protonolysis channel of the gas-phase NbI5 + HN(CH3)2 reaction leading to Nb(N(CH3)2)I4 + HI by PW6B95-D3(BJ) on a saddle from the learned potential OrbMol-v2 (remark: not checked against measurements; DFT didn't confirm this saddle) => transition-state energy without ZPE or thermal corrections vs. the free reactants (singlet route, step 1 of 2) 4.2 kJ mol⁻¹
gas-phase oxidative addition Ru(PhEt) + CH4 → RuH(PhEt)(CH3), PhEt: ethylbenzene by r²SCAN-D4 on a saddle from the learned potential OrbMol-v2 (remark: not checked against measurements; DFT didn't confirm this saddle) => transition-state energy without ZPE or thermal corrections vs. the free reactants (singlet route, step 1 of 2) 90.5 kJ mol⁻¹, transition-state energy without ZPE or thermal corrections vs. the free reactants (singlet route, step 2 of 2) 6.4 kJ mol⁻¹
the gas-phase ligand exchange Mo(CH2CHCH2)Cp(CO)2 + SiH2I2 → MoCpI(CO)2 + SiH2ICH2CHCH2 by ωB97M-V on a saddle from the learned potential OrbMol-v2 (remark: not checked against measurements; DFT didn't confirm this saddle) => singlet transition-state energy without ZPE relative to the free reactants 96.2 kJ mol⁻¹
the gas-phase oxidative addition RuH2(PF3)3 + SiH4 → RuH3(SiH3)(PF3)3 by PBE0-D3(BJ) on a saddle from the learned potential OrbMol-v2 (remark: not checked against measurements; DFT didn't confirm this saddle) => transition-state energy without ZPE or thermal corrections vs. the free reactants (singlet route, step 2 of 2) -111.6 kJ mol⁻¹
the gas-phase protolysis Rh(C2H4)2(acac) + HI → Rh(C2H4)2I + Hacac, Hacac: acetylacetone (enol), acac: acetylacetonate by r²SCAN-D4 on a saddle from the learned potential OrbMol-v2 (remark: not checked against measurements; DFT didn't confirm this saddle) => singlet transition-state energy without ZPE relative to the free reactants 10.0 kJ mol⁻¹
homogeneous gas-phase silylation step Ta(CH3)3Cl2 + Si2H6 → Ta(SiH3)(CH3)2Cl2 + SiH3CH3 by r²SCAN-D4 on a saddle from the learned potential OrbMol-v2 (remark: not checked against measurements; DFT didn't confirm this saddle) => singlet transition-state energy without ZPE relative to the free reactants 127.7 kJ mol⁻¹
gas-phase ligand exchange between RhF6 and AlI3 to form RhF5I and AlFI2 by ωB97M-V on a saddle from the learned potential OrbMol-v2 (remark: not checked against measurements; DFT didn't confirm this saddle) => transition-state electronic energy relative to the separated reactants (quartet path, step 2 of 2) -478.0 kJ/mol
the gas-phase ligand exchange IrH3F3 + SiH4 → IrH4F2 + SiH3F by r²SCAN-D4 on a saddle from the learned potential OrbMol-v2 (remark: not checked against measurements; DFT didn't confirm this saddle; a species has a lower, rearranged form; strong spin-orbit coupling is left out; a species is a high-lying quartet, not what would really form) => transition-state electronic energy relative to the separated reactants (quartet path, step 2 of 2) -10.1 kJ/mol
gas-phase oxidative addition Rh(C2H4)Cp + Cl2 → Rh(C2H4)CpCl2 by r²SCAN-D4 on a saddle from the learned potential OrbMol-v2 (remark: not checked against measurements; DFT didn't confirm this saddle) => singlet transition-state energy without ZPE relative to the free reactants -185.6 kJ mol⁻¹
the gas-phase protolysis Ru(Me-amd)2(CO)2 + HCl → Ru(Me-amd)Cl(CO)2 + HMe-amd, HMe-amd: N,N'-dimethylacetamidine, Me-amd: N,N'-dimethylacetamidinate by ωB97M-V on a saddle from the learned potential OrbMol-v2 (remark: not checked against measurements; DFT didn't confirm this saddle) => transition-state energy without ZPE or thermal corrections vs. the free reactants (singlet route, step 1 of 2) -9.4 kJ mol⁻¹
gas-phase reaction MoOF4 + Si(OSiH3)3 → MoF4 + Si(O)(OSiH3)3, second reactant: a molecular model of an E′ centre, which is a threefold Si with an unpaired electron; surface modeled: silica by PBE0-D3(BJ) on a saddle from the learned potential OrbMol-v2 (remark: not checked against measurements; DFT didn't confirm this saddle) => transition-state electronic energy relative to the separated reactants (doublet path, step 2 of 2) 96.8 kJ/mol
gas-phase abstraction reaction between Rh(Me-amd)(CO)2 and bromine atoms producing Rh(CH3NC(CH3)NCH2)(CO)2 plus HBr, Me-amd: N,N'-dimethylacetamidinate by ωB97M-V on a saddle from the learned potential OrbMol-v2 (remark: not checked against measurements; DFT didn't confirm this saddle) => electronic energy of the doublet transition state relative to the separated reactants -23.5 kJ mol⁻¹
gas-phase ligand exchange between Nb(CH3O)5 and Zn(C2H5)2 to form Nb(C2H5)(CH3O)4 and Zn(C2H5)(CH3O) by ωB97M-V on a saddle from the learned potential OrbMol-v2 (remark: not checked against measurements; DFT didn't confirm this saddle) => singlet transition-state energy without ZPE relative to the free reactants -51.3 kJ mol⁻¹
gas-phase exchange reaction Mo(N(CH3)2)4 + SiH2I2 → Mo(N(CH3)2)3I + SiH2IN(CH3)2 by ωB97M-V on a saddle from the learned potential OrbMol-v2 (remark: not checked against measurements; DFT didn't confirm this saddle) => transition-state energy without ZPE or thermal corrections vs. the free reactants (singlet route, step 1 of 2) -10.4 kJ mol⁻¹
the gas-phase ligand exchange VCl4 + Zn(C2H5)2 → V(C2H5)Cl3 + Zn(C2H5)Cl by PBE0-D3(BJ) on a saddle from the learned potential OrbMol-v2 (remark: not checked against measurements; DFT didn't confirm this saddle) => electronic energy of the doublet transition state relative to the separated reactants -13.2 kJ mol⁻¹
gas-phase reaction Hf(N(CH3)2)3Cp + cyclo[OSiH2OSiH2] → Hf(OSiH2OSiH2(cyclo[CHCHCHCHCH]))(N(CH3)2)3, second reactant: a molecular model of a siloxane ring of two Si; surface modeled: silica by PW6B95-D3(BJ) on a saddle from the learned potential OrbMol-v2 (remark: not checked against measurements; DFT didn't confirm this saddle) => singlet transition-state energy without ZPE relative to the free reactants 40.6 kJ mol⁻¹
the gas-phase insertion Pt(CH3)3Cp + SiCl2 → Pt(SiCl2CH3)(CH3)2Cp by ωB97M-V on a saddle from the learned potential OrbMol-v2 (remark: not checked against measurements; DFT didn't confirm this saddle) => singlet transition-state energy without ZPE relative to the free reactants 107.4 kJ mol⁻¹
the gas-phase abstraction AlH(CH3)2 + F → Al(CH3)2 + HF by PW6B95-D3(BJ) on a saddle from the learned potential OrbMol-v2 (remark: not checked against measurements; DFT didn't confirm this saddle) => electronic energy of the doublet transition state relative to the separated reactants -229.9 kJ mol⁻¹